{"compound": "Ta₃Nb₁₃", "space_group": "Amm2", "method": "r2SCAN meta-GGA", "CIELAB lightness L*": 77, "CIELAB a*": 2, "CIE 1976 b* coordinate": -3, "C* (CIELAB color)": 4}
{"compound": "La₂Mg₄PdPt", "space_group": "Amm2", "method": "r2SCAN meta-GGA", "CIELAB lightness L*": 83, "CIELAB a*": -1, "CIE 1976 b* coordinate": 4, "C* (CIELAB color)": 5}
{"compound": "La₃NiIn₅", "space_group": "P-62m", "method": "r2SCAN meta-GGA", "CIELAB lightness L*": 79, "CIELAB a*": 3, "CIE 1976 b* coordinate": -2, "C* (CIELAB color)": 4}
{"compound": "CaY₅N₆", "space_group": "C2/m", "method": "r2SCAN meta-GGA", "CIELAB lightness L*": 53, "CIELAB a*": 0.00, "CIE 1976 b* coordinate": 2, "C* (CIELAB color)": 2}
{"compound": "SrTl2", "space_group": "P63/mmc", "method": "r2SCAN meta-GGA", "CIELAB lightness L*": 87, "CIELAB a*": -2, "CIE 1976 b* coordinate": 6, "C* (CIELAB color)": 7}
{"compound": "Y₄GaSnN", "space_group": "Cmcm", "method": "r2SCAN meta-GGA", "CIELAB lightness L*": 71, "CIELAB a*": 5, "CIE 1976 b* coordinate": 5, "C* (CIELAB color)": 7}
{"compound": "Hf₄GaC₃", "space_group": "P6₃/mmc", "method": "r2SCAN meta-GGA", "CIELAB lightness L*": 76, "CIELAB a*": 2, "CIE 1976 b* coordinate": 6, "C* (CIELAB color)": 7}
{"compound": "La₃Mg₂Ga₄", "space_group": "C2/m", "method": "r2SCAN meta-GGA", "CIELAB lightness L*": 78, "CIELAB a*": -1, "CIE 1976 b* coordinate": 0.00, "C* (CIELAB color)": 1}
{"compound": "BaAu₁₀In₂", "space_group": "Fmmm", "method": "r2SCAN meta-GGA", "CIELAB lightness L*": 88, "CIELAB a*": -3, "CIE 1976 b* coordinate": 10, "C* (CIELAB color)": 10}
{"compound": "Au2SnAs", "space_group": "R-3m", "method": "r2SCAN meta-GGA", "CIELAB lightness L*": 91, "CIELAB a*": 1, "CIE 1976 b* coordinate": 1, "C* (CIELAB color)": 1}
{"compound": "SrLaRh₂N₂", "space_group": "P-4m2", "method": "r2SCAN meta-GGA", "CIELAB lightness L*": 75, "CIELAB a*": -5, "CIE 1976 b* coordinate": -1, "C* (CIELAB color)": 6}
{"compound": "Ca₂PtGaO₆", "space_group": "P2₁/c", "method": "r2SCAN meta-GGA", "CIELAB lightness L*": 46, "CIELAB a*": -1, "CIE 1976 b* coordinate": -10, "C* (CIELAB color)": 10}